{"formula": "aqueous cleavage of the Si-O bond of Si(CH2CH2CF3)(OH)2-OSiH3 (a cluster model of a low-k film or a silane's monolayer) by F⁻", "case": "associative attack at 1 molar etchant, with 3 more water molecules included explicitly", "xc": "ωB97M-V/SMD//B3LYP-D4", "remark": "this method missed its lab check", "electronic energy of the entrance-channel complex relative to the separated-reactant asymptote [kJ mol⁻¹]": -60.3, "electronic energy of the first transition state (Si-F bond formation) relative to the separated reactants [kJ mol⁻¹]": -40.8, "ΔE_elec of the intermediate (adduct) vs. separated reactants [kJ mol⁻¹]": -47.8, "electronic energy of the second transition state (Si–O bond breaking) with respect to the isolated reactants [kJ mol⁻¹]": -22.0, "product complex (PC) electronic energy relative to infinitely separated reactants [kJ mol⁻¹]": -39.2}
{"formula": "HF2⁻-mediated Si–N bond scission in aqueous solution at a Si(OH)-NH vertex of the Si4(NH)6 cage (silicon nitride cluster model, H on the other vertices)", "case": "explicit solvation by 3 extra waters, 1 molar etchant, direct channel, not via an adduct", "xc": "ωB97M-V/SMD//B3LYP-D4", "remark": "this method missed its lab check", "electronic energy of the entrance-channel complex relative to the separated-reactant asymptote [kJ mol⁻¹]": -55.5, "electronic energy of the transition state relative to the separated reactants (Si-F forms and Si-N breaks) [kJ/mol]": -38.5, "product complex (PC) electronic energy relative to infinitely separated reactants [kJ mol⁻¹]": -166.4}
{"formula": "aqueous cleavage of the Sn-O bond of Sn(OH)3-OIn(OH)2(H2O) (a cluster model of an oxide of In, Ga, Zn or Sn, such as IGZO or ITO) by HF", "case": "explicit solvation by 3 further H2O, 1 mol dm⁻³ etchant, mechanism in which the metal first coordinates the new ligand", "xc": "ωB97M-V/SMD//B3LYP-D4", "remark": "this method missed its lab check; includes the metal's uptake of water; the metal may hold too few waters; forms with a further bridge, which can be much lower, were left out", "electronic energy of the entrance-channel complex relative to the separated-reactant asymptote [kJ mol⁻¹]": -163.8, "electronic energy of the first transition state (Sn-F bond formation) relative to the separated reactants [kJ mol⁻¹]": -145.3, "electronic energy of the pre-cleavage intermediate bearing a new non-water ligand on the metal, referenced to the free reactants [kJ mol⁻¹]": -201.3, "electronic energy of the second transition state (Sn–O bond breaking) with respect to the isolated reactants [kJ mol⁻¹]": -150.7, "product complex (PC) electronic energy relative to infinitely separated reactants [kJ mol⁻¹]": -153.4}
{"formula": "cleavage of the Si–Si bond in the Si cluster model Si(OH)3-SiH3 by HCl in water", "case": "direct reaction with 1 M pre-associated etchant without forming an adduct, 3 extra explicit solvent waters", "xc": "ωB97M-V/SMD//B3LYP-D4", "remark": "this method missed its lab check", "electronic energy of the entrance-channel complex relative to the separated-reactant asymptote [kJ mol⁻¹]": -46.8, "electronic energy of the transition state relative to the separated reactants (Si-Cl forms, Si-Si breaks and 2 H transfers) [kJ/mol]": 75.6, "product complex (PC) electronic energy relative to infinitely separated reactants [kJ mol⁻¹]": -114.2}
{"formula": "the aqueous cleavage of the Si-Ge bond of SiH(GeH3)(SiH3)-GeH3 (a cluster model of SiGe) by HF2⁻", "case": "3 further explicit waters, etchant at 1 mol/L, associative path", "xc": "ωB97M-V/SMD//B3LYP-D4", "remark": "this method missed its lab check", "electronic energy of the entrance-channel complex relative to the separated-reactant asymptote [kJ mol⁻¹]": -24.8, "electronic energy of the first transition state (Si-F bond formation) relative to the separated reactants [kJ mol⁻¹]": 4.0, "electronic energy of INT1 (adduct) relative to the isolated reactants [kJ mol⁻¹]": -1.4, "ΔEel(separated reactants → IM2, bond broken and new group on the central atom) [kJ mol⁻¹]": 26.2, "electronic energy of TS3 (2 H transfers) relative to the separated reactants [kJ mol⁻¹]": 52.4, "product complex (PC) electronic energy relative to infinitely separated reactants [kJ mol⁻¹]": -88.7}
{"formula": "aqueous Ge-H scission on germanium (GeH(GeH3)2-H cluster) with F⁻ as the etching species", "case": "explicit solvation by 6 extra waters, 1 molar etchant, direct channel, not via an adduct", "xc": "ωB97M-V/SMD//B3LYP-D4", "remark": "this method missed its lab check", "electronic energy of the entrance-channel complex relative to the separated-reactant asymptote [kJ mol⁻¹]": -30.1, "electronic energy of the transition state relative to the separated reactants (Ge-F forms, Ge-H breaks and H transfer) [kJ/mol]": 110.9, "product complex (PC) electronic energy relative to infinitely separated reactants [kJ mol⁻¹]": 17.7}
{"formula": "reaction in water in which HO2⁻ retains its O–O bond while cleaving the Si–Ge bond of a Si(GeH3)(OH)2-GeH3 cluster used to model SiGe", "case": "associative attack at 1 molar etchant, with 3 more water molecules included explicitly", "xc": "ωB97M-V/SMD//B3LYP-D4", "remark": "this method missed its lab check", "electronic energy of the entrance-channel complex relative to the separated-reactant asymptote [kJ mol⁻¹]": -82.1, "electronic energy of the first transition state (Si-O bond formation) relative to the separated reactants [kJ mol⁻¹]": -52.7, "electronic energy of INT1 (adduct) relative to the isolated reactants [kJ mol⁻¹]": -77.2, "electronic energy of the second transition state (Si–Ge bond breaking) with respect to the isolated reactants [kJ mol⁻¹]": -69.4, "ΔEel(separated reactants → IM2, bond broken and new group on the central atom) [kJ mol⁻¹]": -85.8, "electronic energy of TS3 (H transfer) relative to the separated reactants [kJ mol⁻¹]": -59.9}
{"formula": "aqueous-phase scission of the germanium–oxygen bond in GeH2(SiH3)-OH (a molecular model for SiGe) by HF", "case": "associative attack at 1 molar etchant, with 3 more water molecules included explicitly", "xc": "ωB97M-V/SMD//B3LYP-D4", "remark": "this method missed its lab check", "electronic energy of the entrance-channel complex relative to the separated-reactant asymptote [kJ mol⁻¹]": -31.0, "E_elec rel. to isolated reactants (TS1, Ge-F formation, 4 × H transfer) [kJ mol⁻¹]": 10.9, "ΔE_elec of the intermediate (adduct) vs. separated reactants [kJ mol⁻¹]": -48.9, "product complex (PC) electronic energy relative to infinitely separated reactants [kJ mol⁻¹]": -48.7}
{"formula": "Si–C scission (cluster: SiF3-CH3, model for: low-k OSG, etchant: aq. HF2⁻)", "case": "1 further explicit water, etchant at 1 mol/L, associative path", "xc": "ωB97M-V/SMD//B3LYP-D4", "remark": "this method missed its lab check; with so few waters the separated reactants lie too high, so the etchant seems too reactive", "electronic energy of the entrance-channel complex relative to the separated-reactant asymptote [kJ mol⁻¹]": -16.8, "electronic energy change from the isolated reactants to the first TS (silicon–fluorine bond formation and hydrogen transfer) [kJ mol⁻¹]": -17.9, "ΔE_elec of the intermediate (adduct) vs. separated reactants [kJ mol⁻¹]": -52.7, "electronic energy of the second transition state relative to the separated reactants (Si-F forms, Si-C breaks and 2 H transfers) [kJ/mol]": 58.8, "product complex (PC) electronic energy relative to infinitely separated reactants [kJ mol⁻¹]": -168.9}
{"formula": "Si–N bond cleavage by H3PO4 at Si(NH2)2-NH in the Si(NH2)2NH(SiH2NH)2 ring (silicon nitride cluster model) in aqueous solution", "case": "associative attack at 1 molar etchant, with 3 more water molecules included explicitly", "xc": "ωB97M-V/SMD//B3LYP-D4", "remark": "this method missed its lab check", "electronic energy of the entrance-channel complex relative to the separated-reactant asymptote [kJ mol⁻¹]": -78.5, "electronic energy of the first transition state (Si-O bond formation) relative to the separated reactants [kJ mol⁻¹]": -70.2, "electronic energy of INT1 (adduct) relative to the isolated reactants [kJ mol⁻¹]": -98.9, "electronic energy of TS2 (H transfer) relative to the separated reactants [kJ mol⁻¹]": -95.0, "ΔE_elec of INT2 (adduct) vs. separated reactants [kJ mol⁻¹]": -134.5, "E_elec(TS3, Si–N cleavage) − ΣE_elec(isolated reactants) [kJ mol⁻¹]": -114.1}
{"formula": "aqueous-phase scission of the zirconium–oxygen bond in Zr(OH)3-OZr(OH)3 (a molecular model for ZrO2) by NH3", "case": "explicit solvation by 3 further H2O, 1 mol dm⁻³ etchant, mechanism in which the metal first coordinates the new ligand", "xc": "ωB97M-V/SMD//B3LYP-D4", "remark": "this method missed its lab check; includes the metal's uptake of water; the metal may hold too few waters; forms with a further bridge, which can be much lower, were left out", "electronic energy of the entrance-channel complex relative to the separated-reactant asymptote [kJ mol⁻¹]": -142.2, "electronic energy of the first transition state (Zr-N bond formation) relative to the separated reactants [kJ mol⁻¹]": -112.4, "electronic energy of the pre-cleavage intermediate bearing a new non-water ligand on the metal, referenced to the free reactants [kJ mol⁻¹]": -163.6, "electronic energy of the second transition state (Zr–O bond breaking) with respect to the isolated reactants [kJ mol⁻¹]": -111.0, "product complex (PC) electronic energy relative to infinitely separated reactants [kJ mol⁻¹]": -116.9}
{"formula": "aqueous oxidation of the Si-Si bond of Si(SiH3)(CH3)(OH)-SiH3 (a cluster model of silicon with carbon) by peracetic acid", "case": "3 extra explicit H2O, [etchant] = 1 M, multistep oxidation pathway", "xc": "ωB97M-V/SMD//B3LYP-D4", "remark": "this method missed its lab check", "electronic energy of the entrance-channel complex relative to the separated-reactant asymptote [kJ mol⁻¹]": -33.1, "electronic energy of the first transition state (Si-O bond formation) relative to the separated reactants [kJ mol⁻¹]": 39.7, "ΔE_elec of the intermediate (adduct) vs. separated reactants [kJ mol⁻¹]": -5.2, "electronic energy of the second transition state relative to the separated reactants (Si-O forms, Si-Si breaks, O-O breaks and H transfer) [kJ/mol]": 33.2, "product complex (PC) electronic energy relative to infinitely separated reactants [kJ mol⁻¹]": -590.4}
{"formula": "the aqueous cleavage of the Si-N bond of Si(NHSiH3)(NH2)2-NH2 (a cluster model of silicon nitride) by acid hydrolysis with H3O⁺", "case": "3 further explicit waters, etchant at 1 mol/L, associative path", "xc": "ωB97M-V/SMD//B3LYP-D4", "remark": "this method missed its lab check", "electronic energy of the entrance-channel complex relative to the separated-reactant asymptote [kJ mol⁻¹]": -87.3, "electronic energy of the first transition state (Si-O bond formation) relative to the separated reactants [kJ mol⁻¹]": -78.3, "electronic energy of INT1 (adduct) relative to the isolated reactants [kJ mol⁻¹]": -95.5, "electronic energy of TS2 (H transfer) relative to the separated reactants [kJ mol⁻¹]": -82.6, "ΔE_elec of INT2 (adduct) vs. separated reactants [kJ mol⁻¹]": -85.1, "electronic energy of TS3 (2 H transfers) relative to the separated reactants [kJ mol⁻¹]": -79.7}
{"formula": "aq. H2O2 oxidation of GaCl2(H2O)-NH2 (Ga-N bond, GaN cluster model)", "case": "3 extra explicit H2O, [etchant] = 1 M, multistep oxidation pathway", "xc": "ωB97M-V/SMD//B3LYP-D4", "remark": "this method missed its lab check; includes the metal's uptake of water; the metal may hold too few waters", "electronic energy of the entrance-channel complex relative to the separated-reactant asymptote [kJ mol⁻¹]": -45.0, "E_elec rel. to isolated reactants (TS1, Ga-O formation, 3 × H transfer) [kJ mol⁻¹]": 11.5, "electronic energy of the pre-cleavage intermediate bearing a new non-water ligand on the metal, referenced to the free reactants [kJ mol⁻¹]": -33.7, "product complex (PC) electronic energy relative to infinitely separated reactants [kJ mol⁻¹]": -132.9}
{"formula": "F⁻-mediated splitting of In(OH)2(H2O)-NHIn(OH)2(H2O) (InN model cluster) at its In–N bond under aqueous conditions", "case": "explicit solvation by 3 further H2O, 1 mol dm⁻³ etchant, mechanism in which the metal first coordinates the new ligand", "xc": "ωB97M-V/SMD//B3LYP-D4", "remark": "this method missed its lab check; includes the metal's uptake of water; the metal may hold too few waters; forms with a further bridge, which can be much lower, were left out", "electronic energy of the entrance-channel complex relative to the separated-reactant asymptote [kJ mol⁻¹]": -96.6, "electronic energy of the first transition state (In-F bond formation) relative to the separated reactants [kJ mol⁻¹]": -80.3, "electronic energy of the pre-cleavage intermediate bearing a new non-water ligand on the metal, referenced to the free reactants [kJ mol⁻¹]": -117.2, "electronic energy of the second transition state (In–N bond breaking) with respect to the isolated reactants [kJ mol⁻¹]": -45.0, "product complex (PC) electronic energy relative to infinitely separated reactants [kJ mol⁻¹]": -87.4}
{"formula": "Si-Si oxidation in SiH(SiH3)2-SiH3 (Si cluster model) by aqueous H2O2 + NH3", "case": "3 additional explicit water molecules, 1 M preassociated etchant, stepwise oxidation", "xc": "ωB97M-V/SMD//B3LYP-D4", "remark": "this method missed its lab check", "electronic energy of the entrance-channel complex relative to the separated-reactant asymptote [kJ mol⁻¹]": -24.6, "electronic energy of the first transition state (Si-O bond formation) relative to the separated reactants [kJ mol⁻¹]": -4.9, "electronic energy of the intermediate relative to the separated reactants (with the bond whole) [kJ/mol]": -14.4, "electronic energy of the second transition state relative to the separated reactants (Si-O forms, Si-Si breaks, O-O breaks and H transfer) [kJ/mol]": 21.9, "product complex (PC) electronic energy relative to infinitely separated reactants [kJ mol⁻¹]": -518.6}
{"formula": "oxidation by aqueous H2SO5 of the Si–Si bond in silicon modeled as a SiH2(SiH3)–SiH3 cluster", "case": "+3 explicit H2O, [preassociated etchant] = 1 M, one-step oxidation", "xc": "ωB97M-V/SMD//B3LYP-D4", "remark": "this method missed its lab check", "electronic energy of the entrance-channel complex relative to the separated-reactant asymptote [kJ mol⁻¹]": -19.2, "electronic energy of the transition state relative to the separated reactants (2 Si-O bonds form, Si-Si breaks, O-O breaks and 2 H transfers) [kJ/mol]": 86.6, "product complex (PC) electronic energy relative to infinitely separated reactants [kJ mol⁻¹]": -526.8}
{"formula": "aqueous-phase scission of the gallium–arsenic bond in GaCl2(H2O)-AsH2 (a molecular model for GaAs) by H3PO4", "case": "explicit solvation by 3 further H2O, 1 mol dm⁻³ etchant, mechanism in which the metal first coordinates the new ligand", "xc": "ωB97M-V/SMD//B3LYP-D4", "remark": "this method missed its lab check; includes the metal's uptake of water; the metal may hold too few waters", "electronic energy of the entrance-channel complex relative to the separated-reactant asymptote [kJ mol⁻¹]": -56.1, "electronic energy of the first transition state (Ga-O bond formation) relative to the separated reactants [kJ mol⁻¹]": -29.4, "electronic energy of INT1 (scissile bond intact, new group other than water bound to the metal) relative to the isolated reactants [kJ mol⁻¹]": -77.3, "TS2 electronic energy (2 × H transfer, vs. free reactants) [kJ mol⁻¹]": -16.6, "electronic energy of the second intermediate (bond intact, new non-water ligand on the metal) relative to separated reactants [kJ mol⁻¹]": -52.5, "E_elec(TS3, Ga–As cleavage) − ΣE_elec(isolated reactants) [kJ mol⁻¹]": -51.0}
{"formula": "NH3-mediated hydrolytic cleavage of the Si–Si bond of the silicon model cluster SiH2(SiH3)-SiH3 in water", "case": "associative attack at 1 molar etchant, with 3 more water molecules included explicitly", "xc": "ωB97M-V/SMD//B3LYP-D4", "remark": "this method missed its lab check", "electronic energy of the entrance-channel complex relative to the separated-reactant asymptote [kJ mol⁻¹]": -23.3, "electronic energy of the first transition state (Si-O bond formation) relative to the separated reactants [kJ mol⁻¹]": 15.1, "electronic energy of INT1 (adduct) relative to the isolated reactants [kJ mol⁻¹]": 9.5, "ΔE‡_elec (separated reactants → TS2, Si–Si bond rupture) [kJ mol⁻¹]": 23.9, "ΔEel(separated reactants → IM2, bond broken and new group on the central atom) [kJ mol⁻¹]": 21.4, "electronic energy of TS3 (H transfer) relative to the separated reactants [kJ mol⁻¹]": 30.1}
{"formula": "Si–Ge oxidation reaction between HO2⁻ and the Si(GeH3)2F–GeH3 molecular cluster model of SiGe in aqueous solution", "case": "3 extra explicit H2O, [etchant] = 1 M, multistep oxidation pathway", "xc": "ωB97M-V/SMD//B3LYP-D4", "remark": "this method missed its lab check", "electronic energy of the entrance-channel complex relative to the separated-reactant asymptote [kJ mol⁻¹]": -36.6, "ΔE_elec of the intermediate (adduct) vs. separated reactants [kJ mol⁻¹]": -93.0, "electronic energy of the second transition state relative to the separated reactants (Ge-O forms, Si-Ge breaks, O-O breaks and H transfer) [kJ/mol]": -56.0, "product complex (PC) electronic energy relative to infinitely separated reactants [kJ mol⁻¹]": -514.4}
{"formula": "HF-induced Si–H bond breaking in the SiGe model cluster Si(GeH3)2F–H in water", "case": "associative attack at 1 molar etchant, with 3 more water molecules included explicitly", "xc": "ωB97M-V/SMD//B3LYP-D4", "remark": "this method missed its lab check", "electronic energy of the entrance-channel complex relative to the separated-reactant asymptote [kJ mol⁻¹]": -26.1, "electronic energy change from the isolated reactants to the first TS (silicon–fluorine bond formation and hydrogen transfer) [kJ mol⁻¹]": -20.6, "ΔE_elec of the intermediate (adduct) vs. separated reactants [kJ mol⁻¹]": -29.5, "Eel(TS2, Si–H breaking and H transfer) − Eel(separated reactants) [kJ mol⁻¹]": 22.7, "product complex (PC) electronic energy relative to infinitely separated reactants [kJ mol⁻¹]": -89.4}
{"formula": "reaction of Si(OH)3-OH with the HF2⁻ ion in water that breaks the Si-O bond", "case": "1 further explicit water, etchant at 1 mol/L, associative path", "xc": "ωB97M-V/SMD//B3LYP-D4", "remark": "this method missed its lab check; with so few waters the separated reactants lie too high, so the etchant seems too reactive", "electronic energy of the entrance-channel complex relative to the separated-reactant asymptote [kJ mol⁻¹]": -54.8, "electronic energy of the first transition state (Si-F bond formation) relative to the separated reactants [kJ mol⁻¹]": -19.6, "ΔE_elec of the intermediate (adduct) vs. separated reactants [kJ mol⁻¹]": -45.6, "electronic energy ΔEel of the second TS (H transfer with rupture of the Si–O bond) referenced to the infinitely separated reactants [kJ mol⁻¹]": -41.0, "product complex (PC) electronic energy relative to infinitely separated reactants [kJ mol⁻¹]": -69.6}
{"formula": "H3O⁺-assisted cleavage of the Si–N bond of Si(NHSiH3)2(OH)-NHSiH3 (a Si3N4 model cluster) by H3PO4 in water", "case": "with 3 extra water molecules treated explicitly, 1 mol L⁻¹ preassembled etchant, via an associative pathway", "xc": "ωB97M-V/SMD//B3LYP-D4", "remark": "this method missed its lab check", "electronic energy of the entrance-channel complex relative to the separated-reactant asymptote [kJ mol⁻¹]": -60.2, "electronic energy of the first transition state (Si-O bond formation) relative to the separated reactants [kJ mol⁻¹]": -37.2, "electronic energy of INT1 (adduct) relative to the isolated reactants [kJ mol⁻¹]": -74.2, "ΔE_elec of INT2 (adduct) vs. separated reactants [kJ mol⁻¹]": -85.6, "electronic energy of TS2 (H transfer) relative to the separated reactants [kJ mol⁻¹]": -67.4, "ΔE(IM3, adduct) relative to separated reactants [kJ mol⁻¹]": -94.7}
{"formula": "Ge-H oxidation of the Ge model cluster Ge(GeH3)2(OH)-H by HO2⁻(aq)", "case": "one-step oxidation pathway at c_etchant = 1 M, model with 3 additional explicit H₂O", "xc": "ωB97M-V/SMD//B3LYP-D4", "remark": "this method missed its lab check", "electronic energy of the entrance-channel complex relative to the separated-reactant asymptote [kJ mol⁻¹]": -41.5, "product complex (PC) electronic energy relative to infinitely separated reactants [kJ mol⁻¹]": -425.4}
{"formula": "the aqueous oxidation of the Ge-H bond of Ge(SiH3)F2-H (a cluster model of SiGe) by HO2⁻", "case": "3 further explicit waters, etchant at 1 mol/L, multistep oxidation", "xc": "ωB97M-V/SMD//B3LYP-D4", "remark": "this method missed its lab check", "electronic energy of the entrance-channel complex relative to the separated-reactant asymptote [kJ mol⁻¹]": -41.3, "ΔE_elec of the intermediate (adduct) vs. separated reactants [kJ mol⁻¹]": -95.8, "product complex (PC) electronic energy relative to infinitely separated reactants [kJ mol⁻¹]": -504.7}
{"formula": "H3PO4 attack on Ga(OH)2(H2O)–OSn(OH)3 with rupture of the Ga–O bond in aqueous solution (molecular model of indium, gallium, zinc or tin oxides such as IGZO or ITO)", "case": "explicit solvation by 3 further H2O, 1 mol dm⁻³ etchant, mechanism in which the metal first coordinates the new ligand", "xc": "ωB97M-V/SMD//B3LYP-D4", "remark": "this method missed its lab check; includes the metal's uptake of water; the metal may hold too few waters; forms with a further bridge, which can be much lower, were left out", "electronic energy of the entrance-channel complex relative to the separated-reactant asymptote [kJ mol⁻¹]": -156.2, "electronic energy change from the isolated reactants to the first TS (gallium–oxygen bond formation and hydrogen transfer) [kJ mol⁻¹]": -154.9, "electronic energy of the pre-cleavage intermediate bearing a new non-water ligand on the metal, referenced to the free reactants [kJ mol⁻¹]": -191.4, "product complex (PC) electronic energy relative to infinitely separated reactants [kJ mol⁻¹]": -147.8}
{"formula": "HF-promoted aqueous Si–Br hydrolysis in Si(SiH3)3–Br (a model cluster for Si after halogen etching)", "case": "associative attack at 1 molar etchant, with 3 more water molecules included explicitly", "xc": "ωB97M-V/SMD//B3LYP-D4", "remark": "this method missed its lab check", "electronic energy of the entrance-channel complex relative to the separated-reactant asymptote [kJ mol⁻¹]": -30.7, "ΔE_elec of the intermediate (adduct) vs. separated reactants [kJ mol⁻¹]": -43.4, "ΔEel(TS2, Si–Br cleavage + 2 H transfers) vs. separated reactants [kJ mol⁻¹]": -35.9, "product complex (PC) electronic energy relative to infinitely separated reactants [kJ mol⁻¹]": -46.2}
{"formula": "attack of HF2⁻ in water that breaks the Si-Si bond of Si(OSiH3)2(SiH3)-SiH3 (a model cluster for native-oxide-covered silicon)", "case": "associative attack at 1 molar etchant, with 3 more water molecules included explicitly", "xc": "ωB97M-V/SMD//B3LYP-D4", "remark": "this method missed its lab check", "electronic energy of the entrance-channel complex relative to the separated-reactant asymptote [kJ mol⁻¹]": -25.5, "electronic energy of the first transition state (Si-F bond formation) relative to the separated reactants [kJ mol⁻¹]": -24.4, "electronic energy of INT1 (adduct) relative to the isolated reactants [kJ mol⁻¹]": -39.2, "ΔE‡_elec (separated reactants → TS2, Si–Si bond rupture) [kJ mol⁻¹]": -19.5, "ΔEel(separated reactants → IM2, bond broken and new group on the central atom) [kJ mol⁻¹]": -20.6, "electronic energy of TS3 (2 H transfers) relative to the separated reactants [kJ mol⁻¹]": -9.0}
{"formula": "the aqueous cleavage of the Ge-H bond of GeH(SiH3)2-H (a cluster model of SiGe) by OH⁻", "case": "3 further explicit waters, etchant at 1 mol/L, direct path with no adduct", "xc": "ωB97M-V/SMD//B3LYP-D4", "remark": "this method missed its lab check", "electronic energy of the entrance-channel complex relative to the separated-reactant asymptote [kJ mol⁻¹]": -22.4, "electronic energy of the transition state relative to the separated reactants (Ge-O forms, Ge-H breaks and H transfer) [kJ/mol]": 79.7, "product complex (PC) electronic energy relative to infinitely separated reactants [kJ mol⁻¹]": -3.8}
{"formula": "the aqueous cleavage of the Si-N bond of Si(CH2SiH3)(OH)2-NHSiH3 (a cluster model of SiCN) by F⁻", "case": "3 further explicit waters, etchant at 1 mol/L, associative path", "xc": "ωB97M-V/SMD//B3LYP-D4", "remark": "this method missed its lab check", "electronic energy of the entrance-channel complex relative to the separated-reactant asymptote [kJ mol⁻¹]": -59.8, "electronic energy of the first transition state (Si-F bond formation) relative to the separated reactants [kJ mol⁻¹]": -32.7, "electronic energy of INT1 (adduct) relative to the isolated reactants [kJ mol⁻¹]": -45.2, "electronic energy of TS2 (H transfer) relative to the separated reactants [kJ mol⁻¹]": 0.6, "ΔE_elec of INT2 (adduct) vs. separated reactants [kJ mol⁻¹]": -14.6, "electronic energy of TS3 (Si–N bond cleavage and H transfer) relative to separated reactants [kJ mol⁻¹]": -9.3}
{"formula": "cleavage of the Si–N bond of the silicon nitride cluster model Si(NH2)3-N(SiH3)2 by H3PO4 in aqueous solution", "case": "associative attack at 1 molar etchant, with 3 more water molecules included explicitly", "xc": "ωB97M-V/SMD//B3LYP-D4", "remark": "this method missed its lab check", "electronic energy of the entrance-channel complex relative to the separated-reactant asymptote [kJ mol⁻¹]": -72.1, "electronic energy of the first transition state (Si-O bond formation) relative to the separated reactants [kJ mol⁻¹]": -64.5, "electronic energy of INT1 (adduct) relative to the isolated reactants [kJ mol⁻¹]": -95.8, "TS2 electronic energy (2 × H transfer, vs. free reactants) [kJ mol⁻¹]": -74.4, "ΔE_elec of INT2 (adduct) vs. separated reactants [kJ mol⁻¹]": -155.4, "electronic energy of TS3 (2 H transfers) relative to the separated reactants [kJ mol⁻¹]": -105.0}
{"formula": "cleavage of the Si–Si bond in the Si cluster model Si(SiH3)(OH)2-SiH3 by NH3 in water", "case": "associative attack at 1 molar etchant, with 3 more water molecules included explicitly", "xc": "ωB97M-V/SMD//B3LYP-D4", "remark": "this method missed its lab check", "electronic energy of the entrance-channel complex relative to the separated-reactant asymptote [kJ mol⁻¹]": -42.6, "electronic energy of the first transition state (Si-N bond formation) relative to the separated reactants [kJ mol⁻¹]": -15.5, "electronic energy of INT1 (adduct) relative to the isolated reactants [kJ mol⁻¹]": -24.0, "ΔE‡_elec (separated reactants → TS2, Si–Si bond rupture) [kJ mol⁻¹]": 23.3, "ΔEel(separated reactants → IM2, bond broken and new group on the central atom) [kJ mol⁻¹]": 23.2, "electronic energy of TS3 (H transfer) relative to the separated reactants [kJ mol⁻¹]": 35.2}